wurtzite GaN with 16.7% Gd on the cation sublattice, (0001) film at -1% biaxial strain, one quasi-random Ga40Gd8N48 cell by LDA (remark: not checked against measurements) → static relative permittivity εr normal to c at constant strain 10.89, κ33 (static, fixed strain) 12.56
wurtzite GaN with B on 4.17% of the cation sites, (0001) film at -1% biaxial strain, one quasi-random Ga46B2N48 cell by r²SCAN (remark: not checked against measurements) → static relative permittivity εr normal to c at constant strain 9.44, κ33 (static, fixed strain) 10.64
Be/Sn co-substituted wurtzite GaN with cation-site fractions of 12.5% Be and 12.5% Sn, stress-free, one quasi-random Ga36Be6Sn6N48 cell by GGA-PBEsol (remark: not checked against measurements) → static relative permittivity εr normal to c at constant strain 11.15, κ33 (static, fixed strain) 12.53
wurtzite AlN with Zn on 8.33% of the cation sites and Hf on 8.33% of the cation sites, (0001) film at +1% biaxial strain, one quasi-random Al40Zn4Hf4N48 cell by GGA-PBEsol (remark: not checked against measurements) → static relative permittivity εr normal to c at constant strain 9.26, κ33 (static, fixed strain) 12.54
wurtzite Al0.67Sc0.33N with Zn on 4.17% of the cation sites and Ti on 4.17% of the cation sites, stress-free, one quasi-random Al28Sc16Ti2Zn2N48 cell by LDA → static relative permittivity εr normal to c at constant strain 10.27, κ33 (static, fixed strain) 15.28
wurtzite AlN with 16.7% La on the cation sublattice, (0001) film at -3% biaxial strain, one quasi-random Al40La8N48 cell by GGA-PBEsol (remark: not checked against measurements) → static relative permittivity εr normal to c at constant strain 11.72, κ33 (static, fixed strain) 13.91
Zn/V co-substituted wurtzite AlN with cation-site fractions of 8.33% Zn and 4.17% V, stress-free, one quasi-random Al42Zn4V2N48 cell by r²SCAN → static relative permittivity εr normal to c at constant strain 8.71, κ33 (static, fixed strain) 10.27
Ca/Si co-substituted wurtzite AlN with cation-site fractions of 8.33% Ca and 8.33% Si, (0001) film at -2% biaxial strain, one quasi-random Al40Ca4Si4N48 cell by GGA-PBEsol (remark: not checked against measurements) → static relative permittivity εr normal to c at constant strain 8.63, κ33 (static, fixed strain) 10.33
wurtzite-type AlN, (0001) film at -1% biaxial strain by r²SCAN (remark: not checked against measurements) → static relative permittivity εr normal to c at constant strain 7.61, κ33 (static, fixed strain) 9.00
wurtzite AlN with 25% Y on the cation sublattice, stress-free, one quasi-random Al36Y12N48 cell by r2SCAN+rVV10 → static relative permittivity εr normal to c at constant strain 9.84, κ33 (static, fixed strain) 12.49
Sr/Hf co-substituted wurtzite GaN with cation-site fractions of 12.5% Sr and 12.5% Hf, stress-free, one quasi-random Ga36Sr6Hf6N48 cell by GGA-PBEsol (remark: not checked against measurements) → static relative permittivity εr normal to c at constant strain 12.19, κ33 (static, fixed strain) 13.72
Ca/Si co-substituted wurtzite AlN with cation-site fractions of 8.33% Ca and 8.33% Si, stress-free, one quasi-random Al40Ca4Si4N48 cell by HSE → static relative permittivity εr normal to c at constant strain 8.32, κ33 (static, fixed strain) 9.87
wurtzite AlN with 8.33% B on the cation sublattice, (0001) film at -3% biaxial strain, one quasi-random Al44B4N48 cell by GGA-PBEsol (remark: not checked against measurements) → static relative permittivity εr normal to c at constant strain 8.09, κ33 (static, fixed strain) 9.74
Ca/Nb co-substituted wurtzite GaN with cation-site fractions of 33.3% Ca and 16.7% Nb, stress-free, one quasi-random Ga24Ca16Nb8N48 cell by r2SCAN+rVV10 (remark: not checked against measurements) → static relative permittivity εr normal to c at constant strain 14.09, κ33 (static, fixed strain) 15.24
Ca/Hf co-substituted wurtzite GaN with cation-site fractions of 16.7% Ca and 16.7% Hf, stress-free, one quasi-random Ga32Ca8Hf8N48 cell by r2SCAN+rVV10 (remark: not checked against measurements) → static relative permittivity εr normal to c at constant strain 11.01, κ33 (static, fixed strain) 13.45
Zn/Ti co-substituted wurtzite AlN with cation-site fractions of 8.33% Zn and 8.33% Ti, (0001) film at +3% biaxial strain, one quasi-random Al40Zn4Ti4N48 cell by GGA-PBEsol (remark: not checked against measurements) → static relative permittivity εr normal to c at constant strain 9.99, κ33 (static, fixed strain) 14.04
wurtzite GaN with Mg on 12.5% of the cation sites and Ge on 12.5% of the cation sites, stress-free, one quasi-random Ga36Mg6Ge6N48 cell by LDA (remark: not checked against measurements) → static relative permittivity εr normal to c at constant strain 9.90, κ33 (static, fixed strain) 10.93
wurtzite AlN with 33.3% La on the cation sublattice, (0001) film at +1% biaxial strain, one quasi-random Al32La16N48 cell by LDA (remark: not checked against measurements) → static relative permittivity εr normal to c at constant strain 16.84, κ33 (static, fixed strain) 18.64
Y-doped wurtzite AlN with Y on 8.33% of cation sites, filling adjacent (0001) planes one after another, stress-free, Al44Y4N48 cell by HSE → static relative permittivity εr normal to c at constant strain 8.48, κ33 (static, fixed strain) 9.75
wurtzite Al₀.₇₅Sc₀.₂₅N with 16.7% La on the cation sublattice, (0001) film at -2% biaxial strain, one quasi-random Al28Sc12La8N48 cell by r2SCAN+rVV10 (remark: not checked against measurements) → static relative permittivity εr normal to c at constant strain 12.85, κ33 (static, fixed strain) 15.38
wurtzite GaN with 8.33% Lu on the cation sublattice, stress-free, one quasi-random Ga44Lu4N48 cell by r²SCAN (remark: not checked against measurements) → static relative permittivity εr normal to c at constant strain 9.89, κ33 (static, fixed strain) 11.20
wurtzite GaN with 16.7% Lu on the cation sublattice, (0001) film at -2% biaxial strain, one quasi-random Ga40Lu8N48 cell by LDA (remark: not checked against measurements) → static relative permittivity εr normal to c at constant strain 9.91, κ33 (static, fixed strain) 11.30
wurtzite GaN with 4.17% Sb on the cation sublattice, stress-free, one quasi-random Ga46Sb2N48 cell by HSE (remark: not checked against measurements) → static relative permittivity εr normal to c at constant strain 10.59, κ33 (static, fixed strain) 11.89
wurtzite AlN with Mg on 25% of the cation sites and Ta on 12.5% of the cation sites, stress-free, one quasi-random Al30Mg12Ta6N48 cell by r2SCAN+rVV10 → static relative permittivity εr normal to c at constant strain 8.86, κ33 (static, fixed strain) 11.20
wurtzite Al₀.₆₇Sc₀.₃₃N with 2.08% In on the cation sublattice, stress-free, one quasi-random Al31Sc16InN48 cell by HSE → static relative permittivity εr normal to c at constant strain 9.30, κ33 (static, fixed strain) 12.75
wurtzite Al0.75Sc0.25N with Si on 6.25% of the cation sites and compensating vacancies on 2.08% of the cation sites, (0001) film at -3% biaxial strain, one quasi-random Al32Sc12Si3N48 cell by r²SCAN (remark: not checked against measurements) → static relative permittivity εr normal to c at constant strain 9.07, κ33 (static, fixed strain) 11.30
Mg/Hf co-substituted wurtzite GaN with cation-site fractions of 16.7% Mg and 16.7% Hf, (0001) film at +2% biaxial strain, one quasi-random Ga32Mg8Hf8N48 cell by LDA (remark: not checked against measurements) → static relative permittivity εr normal to c at constant strain 10.97, κ33 (static, fixed strain) 14.28
wurtzite Al₀.₈₃Sc₀.₁₇N with 16.7% Gd on the cation sublattice, stress-free, one quasi-random Al32Sc8Gd8N48 cell by r²SCAN → static relative permittivity εr normal to c at constant strain 10.31, κ33 (static, fixed strain) 13.03
wurtzite GaN with 8.33% B on the cation sublattice, (0001) film at +2% biaxial strain, one quasi-random Ga44B4N48 cell by LDA (remark: not checked against measurements) → static relative permittivity εr normal to c at constant strain 10.54, κ33 (static, fixed strain) 11.12
Mg-doped wurtzite ZnO with Mg on 25% of cation sites, confined to alternate (0001) planes, stress-free, Zn36Mg12O48 cell by GGA-PBEsol (remark: not checked against measurements) → static relative permittivity εr normal to c at constant strain 8.51, κ33 (static, fixed strain) 9.29
wurtzite Al₀.₇₅Sc₀.₂₅N doped with Hf (6.25% of cation sites), charge-compensated by cation vacancies (2.08% of cation sites), stress-free, one quasi-random Al32Sc12Hf3N48 cell by LDA → static relative permittivity εr normal to c at constant strain 9.84, κ33 (static, fixed strain) 15.78
wurtzite Al0.75Sc0.25N with Ca on 6.25% of the cation sites and compensating vacancies on 2.08% of the N sites, stress-free, one quasi-random Al33Sc12Ca3N47 cell by r2SCAN+rVV10 → static relative permittivity εr normal to c at constant strain 9.72, κ33 (static, fixed strain) 14.23